First-principles data

We ran DD-RSH-CAM on P2Cl4 (P21/c) and found that its theoretical band gap Eg is 4.05 eV.
When Sr3SnI2 (Immm) is calculated with HSE06, the theoretical band gap Eg is 0.49 eV.